First-principles data

HSE06 ΔSCF on r²SCAN+rVV10 geometries run on InGaZnO₄ (amorphous, 6.9 surface OH per nm²), C atom (bonded to H, O and 2 C) of intact adsorbed AlMe2(OiPr), areal coverage of 0.86 per square nanometer (remark: not checked against measurements; one small patch, and a learned potential made the glass; the surface is metastable, as it has a lower form; a bond of the surface opens) finished: core-level C 1s binding-energy shift (relative to C bonded to H, O and 2 C in gaseous AlMe2(OiPr)) = -0.44 eV
r²SCAN ΔSCF on r²SCAN+rVV10 geometries run on β-Si₃N₄ (0001) facet functionalized with NH₂ at 6.0/nm² and NH at 6.0/nm², C atom (in C10H14IrO4; bonded to O and 2 C; one of 4 alike) of the adsorbed product of the step N-H* + Ir(acac)3 → N-Ir(acac)2* + Hacac, areal coverage of 0.67 per square nanometer (remark: not checked against measurements; the product may have lower forms; less sure, as electrons probably drifted into a level that the hole pulls down) finished: core-level C 1s binding-energy shift (relative to C bonded to O and 2 C in gaseous Ir(acac)3) = -0.90 eV, final-state (screening) part of the C 1s shift (relative to C bonded to O and 2 C in gaseous Ir(acac)3) = -0.97 eV
r²SCAN ΔSCF on r²SCAN+rVV10 geometries run on AlN(101̄0) slab with each top Al terminated by a single NH₂ and each top N by a single H, C atom (in C9H24HfN3; bonded to 3 H and C; one of 3 alike) of the adsorbed product of the step N-H* + Hf(NEtMe)4 → N-Hf(NEtMe)3* + HNEtMe, areal coverage of 1.08 per square nanometer (remark: not checked against measurements; the product may have lower forms) finished: core-level C 1s binding-energy shift (relative to C bonded to 3 H and C in gaseous Hf(NEtMe)4) = -1.53 eV, initial-state part of the C 1s shift (relative to C bonded to 3 H and C in gaseous Hf(NEtMe)4) = -0.47 eV, final-state (screening) part of the C 1s shift (relative to C bonded to 3 H and C in gaseous Hf(NEtMe)4) = -1.06 eV
PBEsol ΔSCF on r²SCAN+rVV10 geometries run on α-cristobalite SiO₂(101) slab with single (Q3) silanols at a coverage of 4.9 nm⁻², C atom (in C8H21HfO4; bonded to 3 H and C; C-C 1.51 Å; one of 2 alike) of reacted Hf(OEt)4 (turned into C8H21HfO4 (with H from the slab, on O)), areal coverage of 0.61 per square nanometer (remark: not checked against measurements; other products may be lower) finished: core-level C 1s binding-energy shift (relative to C bonded to 3 H and C in gaseous Hf(OEt)4) = -0.07 eV
RPBE ΔSCF on r²SCAN+rVV10 geometries run on bare Ir(111), C atom (bonded to 2 H and O, and to Ir of the surface) of intact adsorbed HCHO, coverage 0.98 per nm² (remark: not checked against measurements; at best metastable, as a reacted form is lower) finished: core-level C 1s binding-energy shift (relative to C bonded to 2 H and O in gaseous HCHO, after adding the adsorbate-free surface's work function) = -4.72 eV
r²SCAN ΔSCF on r²SCAN+rVV10 geometries run on bare (010) surface of NiSi (space group Pnma, b < a and b < c), C atom (bonded to 2 O, and to Si of the surface) of intact adsorbed CO2, areal coverage of 0.89 per square nanometer (remark: not checked against measurements; the thin slab distorts; the surface is metastable, as it has a lower form) finished: core-level C 1s binding-energy shift (relative to C bonded to 2 O in gaseous CO2, after adding the adsorbate-free surface's work function) = -6.33 eV, initial-state part of the C 1s shift (relative to C bonded to 2 O in gaseous CO2, after adding the adsorbate-free surface's work function) = -1.45 eV, final-state (screening) part of the C 1s shift (relative to C bonded to 2 O in gaseous CO2, after adding the adsorbate-free surface's work function) = -4.88 eV
HSE06 ΔSCF on r²SCAN+rVV10 geometries run on hydroxylated α-Al2O3(0001), with 15.3 bridging OH per nm², C atom (bonded to 2 H, and to O of the surface) of intact adsorbed CH2, coverage 0.73 per nm² (remark: not checked against measurements; at best metastable, as a reacted form is lower) finished: core-level C 1s binding-energy shift (relative to C bonded to 4 H in gaseous CH4) = -2.33 eV
PBEsol ΔSCF on r²SCAN+rVV10 geometries run on 2×1-reconstructed Si(100) slab with both atoms of every dimer singly Cl-terminated, C atom (bonded to 3 H and N; one of 2 alike) of intact adsorbed 1,3-dimethylimidazol-2-ylidene, areal coverage of 0.85 per square nanometer (remark: not checked against measurements; a bond of the surface opens) finished: core-level C 1s binding-energy shift (relative to C bonded to 3 H and N in gaseous IMe) = -0.54 eV
r²SCAN ΔSCF on r²SCAN+rVV10 geometries run on clean (110) surface of NiAl, C atom (bonded to 2 H, N and C; one of 2 alike) of intact adsorbed SiH3(NEt2), areal coverage of 1.08 per square nanometer (remark: not checked against measurements; the hole is probably overscreened in this small cell) finished: core-level C 1s binding-energy shift (relative to C bonded to 2 H, N and C in gaseous SiH3(NEt2), after adding the adsorbate-free surface's work function) = -0.69 eV, final-state (screening) part of the C 1s shift (relative to C bonded to 2 H, N and C in gaseous SiH3(NEt2), after adding the adsorbate-free surface's work function) = -2.07 eV
r²SCAN ΔSCF on r²SCAN+rVV10 geometries run on HfO₂ (amorphous, 6.7 surface OH per nm²), C atom (in C5HF6O2; bonded to H and 2 C) of reacted hexafluoroacetylacetone (enol) (split into C5HF6O2 (on Hf) and H (on O)), areal coverage of 0.84 per square nanometer (remark: not checked against measurements; one small patch, and a learned potential made the glass; other products may be lower) finished: core-level C 1s binding-energy shift (relative to C bonded to H and 2 C in gaseous Hhfac) = -2.43 eV, initial-state part of the C 1s shift (relative to C bonded to H and 2 C in gaseous Hhfac) = -1.17 eV, final-state (screening) part of the C 1s shift (relative to C bonded to H and 2 C in gaseous Hhfac) = -1.26 eV
HSE06 ΔSCF on r²SCAN+rVV10 geometries run on bare GaN(10-10), C atom (in C2H5O; bonded to 2 H, O and C) of reacted EtOH (split into C2H5O (on Ga) and H (on N)), coverage 1.01 per nm² (remark: not checked against measurements; other products may be lower) finished: core-level C 1s binding-energy shift (relative to C bonded to 2 H, O and C in gaseous EtOH) = -1.85 eV
PBEsol ΔSCF on r²SCAN+rVV10 geometries run on bare RuAl(110), C atom (in CH3; bonded to 3 H, and to 2 Ru and Al of the surface) of reacted ZnMe2 (split into CH3Zn (on Ru) and CH3 (on Al and Ru)), coverage 1.00 per nm² (remark: not checked against measurements; other products may be lower) finished: core-level C 1s binding-energy shift (relative to C bonded to 3 H and Zn in gaseous ZnMe2, after adding the adsorbate-free surface's work function) = -0.74 eV